{"formula": "trigonal YGaN2", "sg": "P-3m1", "xc": "PET-OMat-S (machine-learned potential)", "lowest zone-centre optic mode frequency (negative when imaginary) [cm^-1]": -253.2}
{"formula": "Cs", "sg": "Im-3m", "xc": "PBE", "Hill-averaged Young's modulus [GPa]": 1.69, "ν (Hill average)": 0.360, "measured": "Young's modulus 1.69 GPa (bcc), Poisson's ratio 0.295 (bcc, 298 K)"}
{"formula": "orthorhombic ordered MnSe0.5Te0.5", "sg": "C222", "case": "uniaxial [001] strain of +2%", "xc": "PBEsol", "V/N [Å³ per atom]": 25.7}
{"formula": "orthorhombic PbBiFeTiO6", "sg": "Imm2", "case": "biaxial ε∥ = +2%, (001) plane", "xc": "r2SCAN", "remark": "doubtful", "hole effective mass (harmonic mean over directions) [mₑ]": 0.566}